DFT results

With r²SCAN+rVV10, we obtain for ClF$_{3}$/NH-terminated TiN(111), NH filling the next N layer (coverage 1.08 per nm², reacted: split into F2Cl (on Ti) and F (on Ti), 1 Cl-F bond opened) (remark: an idealized termination) a shortest bond from adsorbate F to surface Ti of 1.81 Å and a N-H(surf)···F hydrogen bond length (shortest, H···F) of 2.13 Å.
Calculations on atomic F adsorbed on bare C54-TiSi2(001) (coverage of 0.64 nm⁻²) with r²SCAN+rVV10 (remark: the thin slab distorts; the surface is metastable, as it has a lower form) yield a shortest bond from adsorbate F to surface Ti of 1.80 Å.